Simulation summary

trigonal YSc$_2$N$_3$ [#164], biaxial ε$_∥$ = -0.8%, (0001) plane
functional: DFT-PBE
lowest optical phonon at the zone centre (negative if imaginary): 145.9 cm⁻¹

rhombohedral Au$_3$TaSe$_3$S [#160]
functional: DFT-PBE
lowest optical phonon at the zone centre (negative if imaginary): 26.90 cm⁻¹

cadmoselite (cadmium(II) selenide), biaxial ε$_∥$ = +0.75%, (0001) plane
functional: DFT-PBEsol
lowest optical phonon at the zone centre (negative if imaginary): 33.61 cm⁻¹

orthorhombic GaAlSb$_2$ [#26]
functional: MACE-MPA-0 (machine-learned potential)
lowest optical phonon at the zone centre (negative if imaginary): 44.56 cm⁻¹